1. Zr2RhAu (Amm2): DFT-r2SCAN (remark: metallic, and in good metals electrons carry most of the heat) K/G 3.51, speed of longitudinal sound waves 4.55 km s⁻¹, transverse elastic wave velocity v_t 2.07 km s⁻¹, average sound velocity 2.33 km s⁻¹, Θ_D 259 K, minimum lattice contribution to the thermal conductivity 0.67 W/(m K)
2. Na2Ru(OH)6 (P-3): r2SCAN+rVV10 magnitude of C_Q(Ru) 262 MHz, maximum ruthenium nuclear quadrupole resonance (NQR) frequency 78.5 MHz, electric field gradient V_zz at O 10.3 ×10²¹ V/m², EFG asymmetry parameter η at the O site 0.74, magnitude of C_Q(O) 6.37 MHz, maximum oxygen nuclear quadrupole resonance (NQR) frequency 1.76 MHz
3. MoMn3Pt12 (P4/mmm): DFT-r2SCAN calculated band gap including spin-orbit coupling 0.00 eV
4. Sn3AsSe2 (C2/c): r2SCAN+rVV10 DOS at the Fermi level 0.37 per eV per atom